crystal  space group  method  mean atomic volume [A^3/atom]
NbSe2IBr  #2  rev-vdW-DF2  28.5
Pd5Ru  #189  SevenNet-l3i5 (machine-learned potential)  15.2